crystal & space group & case & functional & remark & result \\
\hline
zinc blende AlN with Sr on 8.33% of the cation sites and Ti on 8.33% of the cation sites & - & stress-free, one quasi-random Al40Sr4Ti4N48 cell & HSE06 on r²SCAN+rVV10 geometries & this method missed its lab check & calculated bandgap (counting any defect levels) 2.75 eV \\
α-quartz silica & P3$_2$21, #154 & complex formed by aluminum substituting for silicon and potassium at an interstitial site, charge 0, atom: O with 1 Si at 1.58 Å, 1 Al at 1.76 Å and 1 K at 2.38 Å, 1.8 Å from the defect & HSE06 ΔSCF on r²SCAN geometries & such values missed their lab check & ΔE$_B$(O 1s) relative to the perfect crystal -1.18 eV \\
aqueous cleavage of the In-O bond of In(OH)2(H2O)-OZn(OH)(H2O)2 (a cluster model of an oxide of In, Ga, Zn or Sn, such as IGZO or ITO) by acid hydrolysis with H3O⁺ & - & 3 additional explicit water molecules, 1 M etchant, hydrolysis & ωB97M-V/SMD//B3LYP-D4 & this method missed its lab check; the metal has fewer neighbors than in many solids, so may react far more easily than its film; the metal may hold too few waters; ωB97M-V's barriers on metals are below measured ones; forms with a further bridge, which can be much lower, were left out & largest free energy barrier at 25 °C measured from the reactants or any preceding minimum 38.8 kJ/mol; per-bond log10 TST rate (rate in s⁻¹) for 1 M etchant at T = 25 °C 6.0 \\
the gas-phase dissociative ionization e⁻ + NbCl4(SMe) → NbCl4 + SMe⁺ (rearranged) + 2 e⁻ & - & - & PBE0-D3(BJ)//ωB97X-D3(BJ) & not checked against measurements & minimum energy thermochemically required for the reaction at 0 K 10.06 eV \\
the reaction CH3C(O)CHC(CH2)O* → CH2C(O)CHC(CH2)O* + H* on Sc/Si-terminated ScSi(010) (axes c < a < b) & - & - & RPBE//rev-vdW-DF2 & - & transition-state energy relative to the adsorbed reactant 1.03 eV \\
non-crystalline Ga$_2$O$_3$ & - & O atom (bonded to 3 Ga at 1.90 to 2.04 Å), quenched structure 8, no defects & r²SCAN with semicore states & such values missed their lab check; a learned potential made the glass & nuclear quadrupole coupling constant C_Q of ¹⁷O -4.09 MHz \\
amorphous Ga-Zn oxide (Ga:Zn = 1:5) & - & Ga atom (with a share of the trapped electrons; neighbours O at 1.87, 1.88 and 1.94 Å; nearest metal Zn at 2.44 Å; 1.55 Å from the defect) at an O vacancy (charge 0; the missing O was bonded to 1 Ga and 3 Zn; nearest metals Ga at 1.5 Å, Zn at 1.6 Å, Zn at 2.7 Å, Zn at 2.8 Å and Zn at 3.1 Å) & LAK on r²SCAN geometries & such values missed their lab check; a learned potential made the glass & NQCC C_Q for Ga-71 -18.4 MHz; η (EFG) 0.75 \\
TiSi$_2$(131) surface step SiH$_2$OCH(CH$_3$)$_2$(ad) → SiHOCH(CH$_3$)$_2$(ad) + H(ad) (Strukturbericht C54, Si/Ti-terminated, cell edges a < b < c) & - & - & optB88-vdW//rev-vdW-DF2 & the same calculation in rev-vdW-DF2 missed its lab check & transition-state energy relative to the adsorbed reactant 0.74 eV \\
silicon-rich hydrogenated amorphous silicon nitride (SiN:H) with 13% H (modelled as Si52N56H16) & - & one N2 molecule, at one cell's bottleneck, in a ring of 8 Si and 6 N atoms, centred 1.22 Å from the nearest atom of the undisturbed glass, closest contact N to H 2.03 Å & PBE0-D3(BJ) on r²SCAN+rVV10 geometries & not checked against measurements; the glass is a bond-switching model; for the intact gas, which may also react with the glass & activation energy for permeation, from the gas phase to the top of the easiest path through the glass 3.03 eV; diffusion barrier (highest point on the lowest-barrier path through the glass, relative to the lowest-energy site) 3.07 eV \\
Ta(CH$_3$O)$_4$(NH$_3$) adsorbed on the N-terminated (10$\bar{1}$1) surface of ε-TaN & - & - & rev-vdW-DF2 & - & minimum adsorbate–surface Ta–N distance 2.20 Å; nearest-neighbour distance from adsorbate Ta to surface Ta 2.92 Å; minimum adsorbate–surface O–Ta distance 2.07 Å; largest Ta-O bond length inside the adsorbate 2.20 Å; largest C-O bond length inside the adsorbate 1.44 Å; length of the Ta–N bond in the adsorbed state 2.27 Å \\
thermal ALD of Ir on Ir(100) from IrF6, then Si2H6 & - & doses: 10 Pa for 2 s then 100 Pa for 10 s, with 5 s purges & a mean-field microkinetic model on rev-vdW-DF2 (worse than guessing on published processes) & this model missed its lab check; some by-products' volatility is assumed; no growth of Ir; that may be false, as this functional puts deposition too far uphill & net growth per cycle (GPC) of Ir at 200 °C 0.022 atoms/nm² \\
amorphous Al2O3 with 7.2 F per nm² & - & Si atom (bonded to 2 N and 2 C) of intact adsorbed SiMe2(NMe2)2, coverage 0.90 per nm² & r²SCAN on r²SCAN+rVV10 geometries & one small patch, and a learned potential made the glass; the surface is metastable, as it has a lower form & ground-state QTAIM charge of Si 2.89 e; Q$_{Bader}$ of Si (final state, incl. core-hole charge) 2.26 e; increase in the adsorbate's Bader electron population with the core hole (an overestimate of the charge transfer) 0.09 \\
amorphous In-Zn oxide (In:Zn = 5:1) & - & H atom (of a hydroxyl; nearest O at 1.000 and 1.55 Å; its O has Zn at 1.91 Å (which has 3 O), Zn at 1.96 Å (4 O)) at interstitial H (charge -1; as a hydroxyl; nearest metals Zn at 2.4 Å, Zn at 2.4 Å, Zn at 2.5 Å, In at 2.5 Å and In at 3.1 Å) & LAK on r²SCAN geometries & such values missed their lab check, which had only other elements; a learned potential made the glass; metals trap two of the electrons, and in HSE06 such forms are almost never as stable as charge +1; includes a lasting rearrangement of the glass & C_Q(²H) 0.183 MHz; η (EFG) 0.01 \\
a CuInP2S6-type monolayer of CuBiP2S6 & - & uniform polarization reversal at fixed lattice, starting with the dipole pointing up, s is the path length over all atoms & r²SCAN+rVV10 & not checked against measurements & E(s) − E(0) at s = 0.3 Å 33.1 meV per 10-atom cell; E(s) − E(0) at s = 0.69 Å 123.9 meV per 10-atom cell; E(s) − E(0) at s = 0.99 Å 170.3 meV per 10-atom cell; E(s) − E(0) at s = 1.39 Å 186.7 meV per 10-atom cell; E(s) − E(0) at s = 1.73 Å 186.4 meV per 10-atom cell; E(s) − E(0) at s = 2.01 Å 176.5 meV per 10-atom cell \\
HfZrO4 & P-1 & Co on Hf's site, an ordered alloy & HSE06 & - & shortest Co–O separation, defect charge +3 1.69 Å; cobalt displacement from the lattice site in the +3 charge state 0.77 Å; shortest Co–O separation, defect charge +2 1.77 Å; cobalt displacement from the lattice site in the +2 charge state 0.65 Å; shortest Co–O separation, defect charge -1 1.91 Å; cobalt displacement from the lattice site in the -1 charge state 0.18 Å \\
HCOOH(ads) → HCOO(ads) + H(ads) on Ru(10$\bar{1}$5) at a PhEt precoverage of 1.8 nm⁻² & - & 1.69 nm² cell, PhEt: ethylbenzene & harmonic transition-state theory on optB88-vdW//rev-vdW-DF2 & the same calculation in rev-vdW-DF2 missed its lab check on clean surfaces' barriers; an adsorbed state may be short-lived & lg(k$_{fwd}$/s⁻¹) at 200 °C 8.5; lg(k$_{fwd}$/s⁻¹) at 300 °C 9.3; lg(k$_{fwd}$/s⁻¹) at 400 °C 9.8 \\